Within DD-PBE0 on HSE06 geometries, substitutional bismuth on the aluminum site in α-Al2O3 (charge -1, spin 1/2, about C3 symmetry) is found to have a total aluminum spin population of 0.04 electrons, a total bismuth spin population of 0.50 electrons and a total oxygen spin population of 0.46 electrons.
An O atom (bonded to 3 In and 1 Zn; 3.00 Å from the defect) at an O vacancy (charge 0; the missing O was bonded to 3 In; nearest metals In at 1.7 Å, In at 2.1 Å, In at 2.5 Å, In at 3.1 Å and In at 3.1 Å) in amorphous indium gallium zinc oxide with an atomic ratio of In:Ga:Zn = 4:1:1 was studied in HSE06 on r2SCAN geometries (remark: such values missed their lab check; a learned potential made the glass; it may ionize in a larger cell; the sign means little, as η is near 1), where its nuclear quadrupole coupling constant C_Q of ¹⁷O equals -2.62 MHz.
The vacancy-lanthanum pair (V_{O}–La_{Zr}) in zircon-type ZrSiO4 (charge 0, spin 1/2, about Cs symmetry, nucleus: Zr with 7 O at 2.06 to 2.26 Å, 3.17 Å from the atom with the most spin) was studied in DD-PBE0 on HSE06 geometries (remark: this charge is never the stable one; the isotropic part lacks core polarization), where its anisotropic component (A∥ − A_iso)/2 of the ⁹¹Zr hyperfine tensor equals -2.74 MHz.
The reaction O-H* + Si2Cl6 + NMe3 → O-Si(SiCl3)Cl2* + NMe3·HCl (first ligand exchange; SiCl3 = trichlorosilyl) on α-cristobalite SiO2(101) with a single-silanol density of 4.9 nm⁻² (1.63 nm² cell) was studied in HSE06-D3(BJ)//r2SCAN+rVV10 with a ωB97M-V cluster correction (remark: r2SCAN+rVV10 missed its lab check on barriers; a higher saddle may lie on the way; other bonds change too; the relay never takes the proton), where its activation energy (from an intermediate) equals 1.38 eV, its ΔETS (vs. separated reactants) equals -0.99 eV, its Ea,rev (from adsorbed products) equals 1.88 eV and its overall Ea (max. rise from any state to a later state, incl. desorption) equals 1.51 eV.
Within TASK, O_i point defect near the interface of a-Al2O3 on a-InGa3Zn2O8 (0.2 Å into the amorphous Al2O3 from interface 1, bonded to 1 Ga + 1 O at charge +1, bonded to 2 Ga + 1 Zn at charge -2) (remark: one site in one model; its depth differs with its charge; the same calculation in HSE06 missed its lab check) is found to have a U_eff = E(q+1) + E(q−1) − 2E(q) at q = 0 of 0.22 eV and a U_eff = E(q+1) + E(q−1) − 2E(q) at q = -1 of -0.21 eV.
The tantalum-magnesium pair (Ta_{Hf}–Mg_{Hf}) in HfZrO4 in Pc (polar orthorhombic phase, Hf and Zr in alternate (001) planes, charge -2, spin 1/2, about C1 symmetry, nucleus: Zr with 7 O at 2.04 to 2.27 Å, 3.41 Å from the atom with the most spin) was studied in PBEsol on HSE06 geometries, where its spin density integrated over the atom's Voronoi cell equals 0.030 electrons.
Within RPBE on r2SCAN geometries, interstitially incorporated Y in amorphous Ru80P20 (relaxed from the largest voids, mean over sites) (remark: not checked against measurements; a learned potential made the glass; some hops end in hardly any well) is found to have a solution energy at the saddle point of the lowest-barrier hop, relative to bulk Y of 1.44 eV.
(CH3)2NNH2* → CH3N(CH2)NH2* + H* on Cp-precovered Rh(111) (1.9 Cp/nm²) (1.57 nm² cell) was studied in rev-vdW-DF2 (remark: this method missed its lab check on clean surfaces' barriers; any barrier to entering the layer is left out), where its ETS − E(gas-phase reactant) equals -0.53 eV.
The scandium-gallium pair (Sc_{Zr}–Ga_{Zr}) in monoclinic ZrO2 in P21/c (charge -1, spin 1/2, about C1 symmetry, nucleus: Zr with 7 O at 2.05 to 2.28 Å, 2.28 Å from the atom with the most spin) was studied in r2SCAN on HSE06 geometries (remark: this charge is never the stable one), where its CQ(⁹¹Zr) equals -36.8 MHz and its spin density integrated over the atom's Voronoi cell equals -0.014 electrons.
Within HSE06+D3(BJ)//r2SCAN+rVV10, Mn_2 cluster on the hydroxylated (-111) surface of monoclinic HfO2 with 2.3 nm⁻² terminal OH and 2.3 nm⁻² bridging OH (lowest form found, unreacted with the surface) (remark: the same calculation in r2SCAN+rVV10 missed its lab check; may include a change of the surface itself) is found to have an energy per atom to break the cluster up completely into isolated adatoms on the surface of 0.51 eV, an adatom detachment energy (one atom, final state an isolated adatom) of 1.02 eV and an average binding energy per atom of the supported cluster, free-atom reference (positive = bound) of 1.49 eV.
Within HSE06 on r2SCAN geometries, an In atom (neighbours O at 2.05, 2.09, 2.13, 2.15 and 2.16 Å; nearest metal Zn at 3.03 Å; 2.49 Å from the defect) at an O vacancy holding one H (charge 0; as H on metal; the missing O was bonded to 1 In and 2 Ga; nearest metals Ga at 1.8 Å, Ga at 2.0 Å, In at 2.5 Å, In at 2.6 Å and Ga at 3.5 Å) in amorphous indium gallium zinc oxide with an atomic ratio of In:Ga:Zn = 2:3:1 (remark: a learned potential made the glass; it may ionize in a larger cell; this form is never the stable one in HSE06) is found to have a s-orbital spin population in the atom's PAW sphere of 0.005 electrons, a p contribution to the atom's net spin in its projector augmented-wave (PAW) sphere of 0.001 electrons and an atomic d spin population ρd within the PAW radius of 0.000 electrons.
Within RPBE//rev-vdW-DF2, the dissociation of adsorbed H2 into 2 adsorbed H on Al-terminated Al3Ta(110) precovered with C at 10.0 atoms/nm² (1.4 nm² cell) (remark: not checked against measurements; the surface itself rearranges; the layer rearranges into a lower form than its reference; may include a further rebuilding of the surface; the products may have a lower form, or attract) is found to have a surface reaction energy ΔE, each adsorbate in its own cell of -0.57 eV.
a Ga dangling bond (backed by three N) with Zn in place of the Ga near the interface of Al2SiO5 on GaN(0001) (0.8 Å into the GaN from interface 1, the Ga face, (0001), of GaN against Al2SiO5) was studied in r²SCAN (remark: one site in one model; not checked against measurements), where its passivation reaction energy (negative if exothermic) exchanging atoms with hcp Zn and α-Ga (Fermi level at mid-gap of GaN) equals 0.40 eV.
the reaction Si2Cl6* → SiCl2SiCl3* + Cl* on Si-terminated NbSi2(10-12) precovered with 13.7 F per nm² (1.53 nm² cell) was studied in optB88-vdW//rev-vdW-DF2 (remark: the same calculation in rev-vdW-DF2 missed its lab check on clean surfaces' barriers; the surface itself rearranges; may include a further rebuilding of the surface), where its activation barrier relative to the adsorbed reactant equals 2.03 eV and its ETS − E(gas-phase reactant) equals 1.26 eV.
Within r2SCAN with semicore states, an O atom (bonded to 4 Zn at 1.95 to 2.02 Å) in amorphous In-Zn-O with In:Zn = 1:3 (defect-free, quenched sample 5) (remark: such values missed their lab check; a learned potential made the glass) is found to have a nuclear quadrupole coupling constant C_Q of ¹⁷O of -2.32 MHz.
the gas-phase ligand exchange Si(CH3)3(OCH3) + Al(CH3)3 → Si(CH3)4 + Al(CH3O)(CH3)2 was studied in ωB97X-D3(BJ), where its length of the newly formed Si–C bond in the first product equals 1.88 angstrom, its Mayer bond order between the newly bonded Si and C atoms in the first product equals 1.12, its Hirshfeld stockholder charge on the first product's silicon atom equals 0.39 e, its r_Al–O (new bond in product 2) equals 1.70 angstrom, its second-product Mayer bond order for the newly created Al–O bond equals 1.14 and its net charge on Al in the second product from Hirshfeld population analysis equals 0.62 e.
initially bare GaN(10-10), after replacing 2 N by 3 O at 1.0 places per nm² (0.99 nm² cell) was studied in HSE06//r2SCAN+rVV10, where its valence band maximum of the slab's upper half relative to vacuum equals -6.76 eV and its E_LUMO − E_vac for the upper half of the slab equals -3.99 eV.
Within HSE06, Si on Ge's site next to interstitial H in diamond-cubic Ge in Fd-3m (in its lowest form at each charge) is found to have a variation in defect formation energy with Fermi level at the top of the valence band, charge state -1, isotropic volume change of -1.5% of 0 meV, a variation in defect formation energy with Fermi level at the top of the valence band, charge state -1, isotropic volume change of +1.5% of -3 meV, an E_f(ε) − E_f(0) for charge state q = -1 with EF at the VBM, biaxial strain ε = -2% in the (001) plane, most favorable orientation of -109 meV, an E_f(ε) − E_f(0) for charge state q = -1 with EF at the VBM, biaxial strain ε = +2% in the (001) plane, most favorable orientation of -190 meV, a strain-induced shift in formation energy for the lowest-energy defect orientation, uniaxial stress along [110], -1% strain, q = -1, EF = E_VBM of -74 meV and a strain-induced shift in formation energy for the lowest-energy defect orientation, uniaxial stress along [110], +1% strain, q = -1, EF = E_VBM of -50 meV.
the F-decorated •Ge≡Ge_3 center in the near-interface region of a GeO2/Ge(001) stack (1.4 Å into the Ge from interface 2) was studied in HSE06 (remark: one site in one model; shallow levels aren't counted; a lower structure may be missing), where its single stable charge state over the full range of EF in the Ge gap equals 0.00 e.
a single Sb adatom on Ta(110) was studied in transition-state theory on r2SCAN+rVV10 (remark: this method missed its lab check on barriers), where its Γ_hop per path in the easiest direction at 25 °C equals 25000 s⁻¹, its Γ_hop per path in the easiest direction at 100 °C equals 960000 s⁻¹, its Γ_hop per path in the easiest direction at 250 °C equals 6.1e+07 s⁻¹ and its Γ_hop per path in the easiest direction at 400 °C equals 6.1e+08 s⁻¹.
An interstitial bromine atom in tetragonal TiAlN2 in I41/amd (Br takes a site of N and pushes that atom out, under 1 bar of Br2, if no compound forms) was studied in RPBE on rescaled r2SCAN geometries (remark: not checked against measurements; the small cell strains the interstitial, raising its energy), where its base-10 logarithm of the solid solubility of bromine at 100 °C in atoms per matrix atom equals -134.2, its base-10 logarithm of the solid solubility of bromine at 400 °C in atoms per matrix atom equals -76.6 and its base-10 logarithm of the solid solubility of bromine at 800 °C in atoms per matrix atom equals -49.8.
MoS2 (2H polytype, P63/mmc) containing 7.7×10²⁰ Fe atoms per cm³ on 4.17% of its Mo lattice sites (bulk layered crystal, periodic array of neutral dopants, at the undoped r2SCAN+rVV10 lattice, site symmetry mm2, no spin-orbit coupling) was studied in TASK on r2SCAN+rVV10 geometries (remark: not checked against measurements; another form is close in energy, and other methods may prefer it), where its net magnetic moment per dopant equals 2 Bohr magnetons, its μ(Fe) equals 2.07 Bohr magnetons and its moment carried by the atoms neighbouring iron equals -0.27 Bohr magnetons.
the reaction MoH2Cp2* → MoHCp2* + H* on Mo(321) precovered with 10.8 NH per nm² (1.67 nm² cell) was studied in optB88-vdW//rev-vdW-DF2 (remark: the same calculation in rev-vdW-DF2 missed its lab check on clean surfaces' barriers; no saddle, as the path falls straight to the products), where its barrier along the proposed path, relative to the gas-phase reactant equals -0.01 eV.
non-attaching electron-impact ion-pair formation WOCl4(py) → WOCl4⁻ + pyridine⁺ in the gas phase (py: pyridine) was studied in r2SCAN-D4//ωB97X-D3(BJ) (remark: not checked against measurements), where its thermochemical reaction threshold ΔE(0 K) equals 6.43 eV.
Substitutional chromium on the lanthanum site in hexagonal La2O3 in P-3m1 (charge 0, spin 3/2, about Cs symmetry, nucleus: La with 7 O at 2.37 to 2.78 Å, 3.9 Å from the atom with the most spin, mean of 2 alike) was studied in r2SCAN on HSE06 geometries (remark: hardly checked against measurements for such a metal; the isotropic part lacks core polarization), where its ¹³⁹La isotropic hyperfine coupling constant equals -1.60 MHz and its b(¹³⁹La) (A∥ = a_iso + 2b) equals -0.26 MHz.
Within HISS, O vacancy close to the Si(001)/Si2N2O interface (1.9 Å into the amorphous Si2N2O from interface 1, at a site bonded to 2 Si) (remark: one site in one model; a metastable level in HSE06; the same calculation in HSE06 missed its lab check) is found to have a trap energy ET − EV for the +2/+1 transition, referenced to the Si valence band of 0.67 eV.
O at an interstitial site near the interface between (001)-oriented bixbyite In2O3 and an amorphous Al2O3 overlayer (0.0 Å into the amorphous Al2O3 from interface 2, bonded to 1 Al + 1 In + 1 O at charge +2, bonded to 4 In at charge -2, Fermi level at the VBM of bixbyite In2O3, against O2 molecules) was studied in HISS (remark: one site in one model; not checked against measurements), where its E_f (q = +1) equals -0.26 eV and its E_f (q = 0) equals 1.15 eV.
Within dielectric-dependent r2SCAN hybrid on r2SCAN geometries, S substituting for P at an undissociated screw dislocation in cubic InP in F-43m (Burgers vector 1/2⟨110⟩, line along ⟨110⟩, core structure: glide set, reconstructed with a double period, one defect per 16.7 Å of line) (remark: the same calculation in r2SCAN missed its lab check in Si; the core shifts or is rebuilt, so it depends on the defects' spacing) is found to have a segregation energy to the dislocation for charge state +1, sign chosen so that positive means attraction of 0.43 eV.
A metal with a share of the trapped electrons at interstitial H (charge -1; with two electrons trapped on metals) in amorphous In-Zn-O with In:Zn = 1:1 was studied in HSE06 ΔSCF on r2SCAN geometries (remark: not checked against measurements; a learned potential made the glass; without the cell's charged background, about 0.2 eV higher per unit of positive charge; most sites may ionize in a larger cell; some sites aren't minima in HSE06; most sites include a lasting rearrangement of the glass; most sites are probably less stable than at charge +1), where its average In 3d binding energy shift for 38 sites occupied by In, with respect to the In average in the defect-free film equals -0.46 eV, its minimum In 3d core-level shift (CLS) across 38 In sites, referenced to the mean In binding energy in the defect-free film equals -1.18 eV, its In 3d core-level binding energy shift relative to the In average in the defect-free film (maximum over 38 sites where the atom is In) equals 0.04 eV, its In 3d core-level shift (CLS) averaged over the 12 sites with 3 O as bonded neighbours and referenced to the mean In binding energy in the defect-free film equals -0.49 eV, its In 3d core-level shift (CLS) averaged over the 19 sites with 4 O as bonded neighbours and referenced to the mean In binding energy in the defect-free film equals -0.43 eV and its In 3d core-level shift (CLS) averaged over the 7 sites with 5 O as bonded neighbours and referenced to the mean In binding energy in the defect-free film equals -0.46 eV.
The vacancy-lithium pair (V_{O}–Li_{Ga}) in monoclinic Ga2O3 (on the Ga site with 4 O neighbours at a mean 1.84 Å and the O site with 3 Ga neighbours at a mean 1.91 Å, net spin 1 μB at charge +1 and 0 μB at charge 0) was studied in HISS + one-dimensional multiphonon theory with HSE06 coupling (remark: other routes probably dominate; such values missed their lab check badly, and real capture can be far faster), where its direct MPE electron capture cross section at 300 K (initial charge +1) equals 5.5e-24 cm².
Within HSE06, the vacancy-silicon pair (V_{Hf}–Si_{Hf}) in tetragonal HfSiO4 in I41/amd (charge -1, spin 1/2, about C1 symmetry, nucleus: Hf with 8 O at 2.08 to 2.30 Å, 4.24 Å from the atom with the most spin) is found to have a spin density integrated over the atom's Voronoi cell of 0.000 electrons.
aqueous OH⁻ etching of the Si-O bond of Si(OH)2F-OH (3 further explicit waters, etchant at 1 mol/L, associative path) was studied in ωB97M-V/SMD//B3LYP-D4 (remark: this method missed its lab check), where its gas-phase electronic energy component of the Gibbs free energy of activation at 25 °C equals 65.9 kJ mol⁻¹, its implicit solvation contribution to the free energy barrier at 25 °C equals -19.7 kJ mol⁻¹, its zero-point vibrational energy (ZPVE) contribution to the Gibbs energy of activation at 25 °C equals -3.5 kJ mol⁻¹, its thermal correction to ΔH‡ at 25 °C (ZPE not included) equals -4.8 kJ mol⁻¹ and its −TΔ‡S (25 °C) equals 11.6 kJ mol⁻¹.